Simulation summary

[crystal optics for second-harmonic generation (r²SCAN+rVV10's bands, shifted to HSE06's gap)] CsSrBiCl6 (space group P312): shortest phase-matched second-harmonic wavelength = 394 nm, Δn(1550 nm) = 0.064, spatial walk-off in the optimum phase-matching direction for SHG of 1550 nm light = 2.0 °
[crystal optics for second-harmonic generation (r²SCAN's bands, shifted to HSE06's gap)] LiIO3 (space group P63): shortest phase-matched second-harmonic wavelength = 294 nm, Δn(1064 nm) = 0.115; vs experiment: size of the birefringence 0.1406 (α, single crystal, at 1060 nm)